First-principles data

ωB97X-D3(BJ) predicts that the transition state of the gas-phase protolysis ZrF4 + HI → ZrF3I + HF (singlet path) has a d(Zr–F) of the breaking bond of 2.08 angstrom, a Mayer bond order for the Zr-F bond being cleaved of 0.53, a d(H–I) of the breaking bond of 1.80 angstrom, a Mayer bond order for the H-I bond being cleaved of 0.62, a Zr···I separation in the nascent bond of 3.00 angstrom and a forming-bond Zr-I Mayer BO of 0.47.

ωB97X-D3(BJ) gives gaseous ZrF(OH)⁺ (doublet, cation of: fluoro(hydroxo)zirconium) an internuclear separation R(Zr–F) of 1.855 angstrom, an internuclear separation R(Zr–O) of 1.847 angstrom and an angle subtended at Zr by F and O of 114 deg.

ωB97X-D3(BJ) gives the first-order saddle point along the gas-phase silylation pathway from ZrF4 + SiH4 to Zr(SiH3)F3 + HF (singlet path) a d(Zr–F) of the breaking bond of 2.23 angstrom, a Mayer bond order for the Zr-F bond being cleaved of 0.36, a d(H–Si) of the breaking bond of 2.00 angstrom, a Mayer bond order for the H-Si bond being cleaved of 0.24, a Zr···Si separation in the nascent bond of 2.86 angstrom and a forming-bond Zr-Si Mayer BO of 0.66.

ωB97X-D3(BJ) gives the gas-phase ligand exchange ZrF4 + Al(CH3)3 → Zr(CH3)F3 + Al(CH3)2F a distance between the Zr and F atoms of the reacting bond in the first reactant of 1.90 angstrom, a MBO of the reacting Zr–F bond in reactant 1 of 0.92, a first reactant's Hirshfeld charge on zirconium of 1.06 e, a r(Al-C) for the reacting bond of reactant 2 of 1.96 angstrom, a Mayer bond order (MBO) of the reactive Al–C bond in the second reactant of 1.05 and a Hirshfeld charge on Al in the second reactant of 0.59 e.

ωB97X-D3(BJ) predicts that the reactant complex of the gas-phase protolysis ZrF4 + HCOOH → Zr(HCOO)F3 + HF (singlet) has an interatomic distance R(Zr-F) for the bond cleaved during the reaction of 1.98 angstrom, a Mayer bond order of the Zr–F bond broken in the reaction of 0.67, an interatomic distance R(H-O) for the bond cleaved during the reaction of 1.00 angstrom, a Mayer bond order of the H–O bond broken in the reaction of 0.88, a Zr-O internuclear distance for the bond formed in going from reactants to products of 2.32 angstrom and a Mayer bond order of the Zr–O bond formed in the reaction of 0.28.

ωB97X-D3(BJ) predicts that the post-reaction complex of the ligand exchange ZrF4 + AlCl3 → ZrClF3 + AlCl2F in the gas phase (singlet) has an interatomic distance R(Zr-F) for the bond cleaved during the reaction of 2.16 angstrom, a Mayer bond order of the Zr–F bond broken in the reaction of 0.35, an interatomic distance R(Al-Cl) for the bond cleaved during the reaction of 4.39 angstrom, a Mayer bond order of the Al–Cl bond broken in the reaction of 0.00, a Zr-Cl internuclear distance for the bond formed in going from reactants to products of 2.31 angstrom and a Mayer bond order of the Zr–Cl bond formed in the reaction of 1.13.

ωB97X-D3(BJ) gives the bimolecular gas-phase abstraction step H + ZrF4 → ZrF3 + HF a distance between the Zr and F atoms of the reacting bond in the first reactant of 1.90 angstrom, a MBO of the reacting Zr–F bond in reactant 1 of 0.92 and a first reactant's Hirshfeld charge on zirconium of 1.06 e.